First-principles data

Calculations on V substituting for Si at an extrinsic stacking fault (ESF) on (111) in Si (Fd-3m, No. 227) (net charge +1 e) with r²SCAN (remark: an electronic state is unsure; the charge may not stay on the guest; the cell has no gap, so the charge may not stay on the guest) yield a Bader charge of V (on the site nearest the fault plane) of 0.94 e, a distance from V to its nearest atom (on the site nearest the fault plane) of 2.439 Å, a Bader charge of V (far from the fault) of 0.92 e and a distance from V to its nearest atom (far from the fault) of 2.438 Å.
Calculations on a single Al adatom on Al(111) with Cu in a quarter of its top layer with r2SCAN+rVV10 (remark: this method missed its lab check on metal adatoms; the added element's arrangement is assumed) yield an adsorption energy from the free atom (negative if bound) of -3.348 eV.
With r2SCAN-D4//ωB97X-D3(BJ), we obtain for the reactant complex of the protolysis reaction Nb(N(CH3)2)5 + N2H4 → Nb(N(CH3)2)4(NH2NH) + HN(CH3)2 in the gas phase (singlet state) (remark: not checked against measurements) an enthalpy at 298 K relative to the separated reactants of -43.5 kJ/mol.
With r2SCAN on r2SCAN+rVV10 geometries, we obtain for a freestanding HfO2 membrane with (101) faces and 6 cation layers, derived from the tetragonal P42/nmc polymorph (indexed on a 3.6 × 3.6 × 5.2 Å cell, with 2 H2O taken up on each face, doped with 2 Gd for Hf and 1 O vacancy per 45 Å² cell, dopants in the outermost cation layer at the face with the lower vacuum level before doping) (remark: not checked against measurements; includes the doped film's leaving its phase; sensitive to the arrangement of H) a change on doping in the vacuum-level step (face with the higher vacuum level before doping minus face with the lower vacuum level before doping) of 3.19 eV.
Calculations on the Ti interstitial in ordered Ga0.875Al0.125As (F-43m, No. 216) (chemically ordered alloy) with HSE06 (remark: a lower state may be missing; a further charge may be stable; this method missed its lab check) yield a highest stable charge of 2 e and a lowest stable charge of 0.00 e.
Calculations on the first transition state for breaking the Si-N bond of the cluster Si(NH2)2(OH)-NHSiH3 (modelling silicon nitride) by water in aqueous solution (4 further explicit waters, in pure water, associative path; at this point: Si-O forms) with ωB97M-V/SMD//B3LYP-D4 yield a Si-N Wiberg bond order (bond to the leaving group) of 0.75, an intrinsic atomic orbital charge on the central Si of 1.75 e, an intrinsic atomic orbital charge on the leaving N of -1.19 e and a Si-O Wiberg bond order (forming bond) of 0.18.
With transition-state theory on RPBE//r2SCAN+rVV10, we obtain for the reaction AsH3(g) → AsH2* + H* (dissociative adsorption; AsH2 goes to the Ga atom and H to the Bi atom) at two bonded surface atoms (bare Ga and bare Bi) on clean GaAs (110) facet (cell cross-section 1.35 nm² parallel to the surface) (remark: r2SCAN+rVV10 missed its lab check on barriers) a log10 of the rate of crossing the barrier in s⁻¹ (from the gas at 1 Torr, per free site, 400 °C) of -4.8, a log10 of the rate of crossing the barrier in s⁻¹ (from the gas at 1 Torr, per free site, 550 °C) of -3.4 and a log10 of the rate of crossing the barrier in s⁻¹ (from the gas at 1 Torr, per free site, 700 °C) of -2.3.
Calculations on an O atom (bonded to 1 In, 1 Ga and 1 Zn; 3.37 Å from the defect) at an O vacancy (charge +2; the missing O was bonded to 2 In and 1 Ga; nearest metals In at 2.0 Å, Ga at 2.1 Å, Ga at 2.5 Å, In at 2.7 Å and Ga at 3.3 Å) in amorphous InGaZnO4 (cooled at 3 K/ps) with HSE06 on r2SCAN geometries (remark: such values missed their lab check; a learned potential made the glass) yield a quadrupole coupling C_Q of ¹⁷O of 4.55 MHz.
With PBE0-D3(BJ)//ωB97X-D3(BJ), we obtain for the gas-phase dissociation Ti(OMe)4(AsH3) → Ti(OMe)3(AsH3) + OCH3 (remark: not checked against measurements) a bond dissociation energy at 0 K of 3.92 eV.
With r2SCAN+rVV10 on rescaled r2SCAN geometries, we obtain for the F interstitial in CoSi2 (Fm-3m, No. 225) (p(F2) = 1 bar, compound formation neglected) (remark: not checked against measurements; beyond the dilute limit, so only a formal value) a log10 of the solubility in F atoms per host atom (100 °C) of 7.5, a log10 of the solubility in F atoms per host atom (400 °C) of 2.9 and a log10 of the solubility in F atoms per host atom (800 °C) of 0.8.
With PW6B95-D3(BJ)//ωB97X-D3(BJ), we obtain for the vapour-phase ligand metathesis SiH(N(CH3)2)3 + AlCl3 → SiCl(N(CH3)2)3 + AlHCl2 (remark: not checked against measurements) a reaction enthalpy at 298 K of 25.2 kJ/mol.
Calculations on the complex formed by Ca on the Ga site and Cd on the Ga site in GaN (M_tot = 0 μ_B at q = 0, M_tot = 1 μ_B at q = -1) with DD-r2SCAN (remark: the spin is unsure; may be a broken-symmetry spin state; from an extrapolated curve; such barriers missed their lab check, and real ones can be far lower) yield a classical capture barrier from the configuration-coordinate curves (hole capture at charge -1) of 0.02 eV and a Marcus capture barrier (hole capture at charge -1) of 0.00 eV.
Calculations on an N atom (bonded to 3 Si at 1.76 to 1.80 Å; 5.1 Å from the defect's centre; 2.9 Å into the amorphous Si3N4 from the other interface) at an N vacancy (charge 0; spin moment 1 μB; 4.2 Å into the amorphous Si3N4 from the interface) in a stack of Si3N4 film on the Si(111) substrate with PBEsol ΔSCF on HSE06 geometries (remark: atoms' shifts narrowly missed their lab check; one small model of the interface; the mean of any spin-split line; atoms move off their sites) yield a core-level N 1s binding-energy shift (relative to the mean line inside the amorphous Si3N4 without the defect) of 0.11 eV.
Calculations on an OH-treated Ga dangling bond (N3 back-bonded) near the Si3N4/GaN interface on the polar faces (d = 0.6 Å into GaN, interface 1: Ga-polar GaN(0001)/Si3N4) with HSE06 (remark: one site in one model; its depth differs with its charge) yield a net spin moment (charge state 0) of 0.00 μB.
Calculations on an ordered monolayer of the thiol C12H23F3S (R-SH → RS* + ½ H2, R = 12,12,12-trifluorododecyl) on bare NiAl(110) (2.89 molecules per nm², 1 per cell) with optB88-vdW on rev-vdW-DF2 geometries (remark: not checked against measurements) yield a reaction energy per molecule (from the uncoated surface and the gas, negative if favourable) of -2.58 eV.
Calculations on the Ge interstitial in HfN (Fm-3m, No. 225) with PBEsol on r2SCAN geometries (remark: not checked against measurements; it pushes an atom of N off its site) yield a solution energy (against bulk Ge) of 8.68 eV.
Calculations on an unsupported (100) nanosheet comprising 6 cationic layers of antipolar Pbca-Hf0.5Zr0.5O2 (indices defined for lattice constants 10.0, 5.2, 5.1 Å, hafnium and zirconium occupying alternate planes, double-sided adsorption with 2 HF per side in a 27 Å² cell) with r2SCAN+rVV10 (remark: not checked against measurements) yield an effective coordination number in cation layer 1 (counted from the surface, mean of both faces) of 6.6, an effective coordination number in cation layer 2 (counted from the surface, mean of both faces) of 6.9 and an effective coordination number in cation layer 3 (counted from the surface, mean of both faces) of 6.9.
Calculations on gaseous CoCl2(AsH3) (name: (arsine)dichlorocobalt) with B2GP-PLYP-D3(BJ)//ωB97X-D3(BJ) (remark: not checked against measurements; another form is lower in this method) yield an adiabatic electron affinity (the anion is in loosely held pieces) of 2.32 eV and an anion vertical detachment energy (the anion is in loosely held pieces) of 2.93 eV.
Calculations on a freestanding HfO2 membrane with (110) faces and 6 cation layers, derived from the tetragonal P42/nmc polymorph (orientation given for a 3.6 × 3.6 × 5.2 Å bulk cell, each surface carrying 2 adsorbed NH3 per 26 Å²) with r2SCAN+rVV10 (remark: not checked against measurements; it may have no barrier to the lower form; sensitive to the arrangement of H; only metastable; the k-mesh can miss a band edge) yield an ionisation energy (mean of both faces) of 4.87 eV, an electron affinity (mean of both faces) of 0.75 eV and a calculated band gap (counting any surface states) of 4.1 eV.
With HISS, we obtain for As_Si–H complex near the interface of HfO2/SiO2 on Si0.75Ge0.25(001) strained to Si (3.1 Å into Si0.75Ge0.25 from interface 1 (top (001) face of Si0.75Ge0.25, in contact with SiO2)) (remark: one site in one model; one charge is only metastable; the passivant doesn't stay bonded at the defect; the same calculation in HSE06 missed its lab check) a transition level above valence band of Si0.75Ge0.25 (+1/0) of -0.03 eV.
Calculations on an O atom (bonded to 1 In and 3 Ga; 2.87 Å from the defect) at an O vacancy holding one H (charge -1; as H on metal; the missing O was bonded to 3 Ga and 1 Zn; nearest metals Ga at 1.5 Å, Ga at 1.8 Å, Zn at 2.2 Å, Ga at 2.4 Å and Zn at 3.4 Å) in amorphous multicomponent oxide with In, Ga and Zn cations in a mole ratio of 1:4:1 with r²SCAN (remark: such values missed their lab check; a learned potential made the glass; it may ionize in a larger cell; metals trap two of the electrons, and in HSE06 such forms are almost never as stable as charge +1) yield a quadrupole coupling C_Q of ¹⁷O of 2.91 MHz and a field-gradient asymmetry η of 0.76.
Calculations on the ion-pair process e⁻ + TaCl5(PH3) → [TaCl5]⁻ + [PH3]⁺ + e⁻ (gas phase) with CCSD(T)//ωB97X-D3(BJ) (remark: not checked against measurements) yield a thermochemical threshold energy at 0 K of 7.86 eV.
With ωB97M-V/SMD//B3LYP-D4, we obtain for the aqueous cleavage of the Si-C bond of Si(OH)F2-CH2SiH3 (a cluster model of SiC or SiCO) by F⁻ with NH4⁺ (3 additional explicit water molecules, 1 M preassociated etchant, associative pathway) (remark: this method missed its lab check) a Gibbs energy of the reactant complex relative to the separated reactants (25 °C) of 15.2 kJ/mol, a Gibbs energy of the first transition state relative to the separated reactants (Si-F forms, 25 °C) of 18.8 kJ/mol, a Gibbs energy of the intermediate relative to the separated reactants (adduct, 25 °C) of 5.0 kJ/mol, a Gibbs energy of the second transition state relative to the separated reactants (Si-O forms, Si-C breaks and H transfer, 25 °C) of 135.7 kJ/mol and a Gibbs energy of the product complex relative to the separated reactants (25 °C) of -92.3 kJ/mol.
With r2SCAN+rVV10, we obtain for an antiparallel bilayer of CdI2-type ZnBr2 on GaSe sliding from AbbA BaC to AbbA CbA stacking (stacking sequence read from the bottom up, capital letters denote anions, lattice-matched by strain) (remark: not checked against measurements) a lattice constant of 3.741 Å, a biaxial strain of the GaSe layer of -0.26 %, a biaxial strain of the CdI2-type ZnBr2 layer of 0.46 %, a change in the electrostatic potential step (vacuum above minus below) of 14.3 mV, a switchable 2D polarization (half the magnitude of the change in the vertical dipole per area) of 0.063 pC/m and an interlayer binding energy (in AbbA BaC stacking) of 13.63 meV/Å².
Calculations on the complex formed by O on the C site and O on the C site in 4H-SiC (4H polytype, charge -1, C1 symmetry, local vibrational mode: the only one found about its light atoms, in a phonon gap) with HSE06 at r2SCAN's lattice (remark: its lab check passed, but had no case like this) yield a harmonic wavenumber of 688 cm-1.
With optB86b-vdW on r2SCAN geometries, we obtain for vacancy-assisted Bi migration in CuAl2 (I4/mcm, No. 140) (replacing aluminum, with an aluminum-site vacancy as its partner) (remark: the same calculation in r2SCAN missed its lab check; an upper bound) an activation energy of diffusion at a fixed vacancy concentration of 0.38 eV.
With r²SCAN, we obtain for In migration by the vacancy mechanism in Ti2AlC (P63/mmc) (on Al's site, paired with a vacancy of Al) (remark: not checked against measurements; activation energies built on it missed their lab check) a migration barrier (within the (001) plane) of 0.87 eV and a top of the highest hop in which the guest moves (above the lowest guest-vacancy pair) of 0.72 eV.
Calculations on solid Nb(C5H15N2Si)(NtBu)(NMe2)2 (C5H15N2Si has SMILES CN(C)[N-][Si](C)(C)C) (molecular crystal, space group P21/c, 8 formula units per primitive cell, hypothetical packing copied from the Ta analogue) with PBE0-D4//rev-vdW-DF2 (remark: the same calculation in rev-vdW-DF2 missed its lab check on differences between like compounds) yield a static sublimation energy (no vibrations) of 94.8 kJ/mol, a sublimation enthalpy at 298 K (estimated as the static energy minus 2RT) of 89.8 kJ/mol and a D4 dispersion part of the static sublimation energy of 111.0 kJ/mol.
With r2SCAN on r2SCAN+rVV10 geometries, we obtain for a C atom (in C8H21HfO4; bonded to 3 H and C; C-C 1.52 Å; one of 3 alike) of reacted Hf(OEt)4 (turned into C8H21HfO4 (with H from the slab, on Ru)) on (0001) surface of ruthenium with every fcc hollow occupied by one hydrogen atom (0.63 nm⁻² coverage) (remark: other products may be lower) a Bader charge of C (ground state) of 0.07 e, a Bader charge of C (with the core hole, counting its charge) of -1.10 e, an adsorbate's gain of Bader electrons with the core hole (which overstates the charge transfer) of 0.26 and a range of the initial-state C 1s shifts over the like atoms (highest less lowest) of 0.11 eV.
Calculations on a Ga atom (bonded to 4 O; 2.60 Å from the defect) at an O vacancy (charge +2; the missing O was bonded to 1 In and 2 Ga; nearest metals Ga at 1.8 Å, In at 2.1 Å, Ga at 2.6 Å, Ga at 3.2 Å and In at 3.3 Å) in amorphous oxide of In and Ga in the atomic ratio 1:2 with LAK on r2SCAN geometries (remark: such values missed their lab check; a learned potential made the glass; includes a lasting rearrangement of the glass) yield a quadrupole coupling C_Q of ⁷¹Ga of 33.0 MHz.
Calculations on a C atom (in C5H14NSi; bonded to 3 H and N) of reacted SiMe3(NMe2) (split into C5H14NSi (on Ti) and H (on Ti)) on bare Ti(0001) slab (0.84 nm⁻² coverage) with PBEsol ΔSCF on r2SCAN+rVV10 geometries (remark: not checked against measurements; other products may be lower) yield a core-level C 1s binding-energy shift (relative to C bonded to 3 H and N in gaseous SiMe3(NMe2), after adding the adsorbate-free surface's work function) of -0.84 eV.
Calculations on the gas-phase dissociative electron attachment e⁻ + ZnMe(SiMe3) → Zn(SiMe3)⁻ + CH3 with CCSD(T)//ωB97X-D3(BJ) (remark: not checked against measurements) yield a thermochemical threshold energy at 0 K of 2.13 eV.